DFT results

Compound, Case, Functional, Remark, "log10(kf/s⁻¹) at 200 °C, per site at unit coverages", "log10(kf/s⁻¹) at 300 °C, per site at unit coverages", "log10(kf/s⁻¹) at 400 °C, per site at unit coverages", "log10(k_rev/s⁻¹) at 300 °C, per site at unit coverages"
NH3* + O* → NH2* + OH* on Mo(110) (8.0 O/nm² precoverage), 1.12 nm² surface supercell, harmonic transition-state theory on rev-vdW-DF2, this method missed its lab check on clean surfaces' barriers, 2.9, 4.6, 5.8, 7.3